Simulation summary

Crystal & Symmetry & Functional & Result \\
\hline
EuThSi2O7 & C2 & r²SCAN & electron density-of-states effective mass 0.37 m_0; Nc at room temperature 5.7e+18 cm^-3; energy separation to the next conduction band of the same spin 0.78 eV; energy separation to the opposite-spin conduction band minimum 0.10 eV; effective hole mass for density of states calculations 42 m_0; effective valence band density of states (300 K) 6.9e+21 cm^-3 \\
rhombohedral neodymium oxyfluoride & R-3m, rhombohedral & r²SCAN & electron density-of-states effective mass 4.7 m_0; Nc at room temperature 2.6e+20 cm^-3; energy difference between the first and second conduction bands 1.43 eV; effective hole mass 2.6 m_0; effective hole mass for density of states calculations 7.9 m_0; effective valence band density of states (300 K) 5.6e+20 cm^-3 \\
C6H10Cl6O2 & P2_1/c, monoclinic & r2SCAN+rVV10 & electron density-of-states effective mass 6.7 m_0; Nc at room temperature 4.4e+20 cm^-3; energy difference between the first and second conduction bands 0.00 eV; effective hole mass 22 m_0; effective hole mass for density of states calculations 15 m_0; effective valence band density of states (300 K) 1.5e+21 cm^-3 \\
Se2Br & C2/m & r2SCAN+rVV10 & electron density-of-states effective mass 0.81 m_0; Nc at room temperature 1.8e+19 cm^-3; energy difference between the first and second conduction bands 0.35 eV; effective hole mass 0.56 m_0; effective hole mass for density of states calculations 0.79 m_0; effective valence band density of states (300 K) 1.7e+19 cm^-3 \\
K2Pr4O2Cl9 & P2_1/m, monoclinic & r2SCAN+rVV10 & electron density-of-states effective mass 5.1 m_0; Nc at room temperature 2.9e+20 cm^-3; energy separation to the next conduction band of the same spin 0.00 eV; energy separation to the opposite-spin conduction band minimum 0.00 eV; effective hole mass 7.5 m_0; effective hole mass for density of states calculations 3.2 m_0 \\
Y5O4(TeO3)2Br3 & C2/m & r²SCAN & electron density-of-states effective mass 2.4 m_0; Nc at room temperature 9.4e+19 cm^-3; energy difference between the first and second conduction bands 0.60 eV; effective hole mass 3.9 m_0; effective hole mass for density of states calculations 8.1 m_0; effective valence band density of states (300 K) 5.7e+20 cm^-3 \\
Ca3Ni2V3O12 & I-42d, tetragonal & r2SCAN+U & electron density-of-states effective mass 4.7 m_0; Nc at room temperature 2.6e+20 cm^-3; energy separation to the next conduction band of the same spin 0.00 eV; energy separation to the opposite-spin conduction band minimum 0.11 eV; effective hole mass for density of states calculations 14 m_0; effective valence band density of states (300 K) 1.4e+21 cm^-3 \\
CeGdO2S & P3m1 & r²SCAN & electron density-of-states effective mass 4.4 m_0; Nc at room temperature 2.3e+20 cm^-3; energy separation to the next conduction band of the same spin 0.34 eV; energy separation to the opposite-spin conduction band minimum 0.21 eV; effective hole mass 29 m_0; effective hole mass for density of states calculations 15 m_0 \\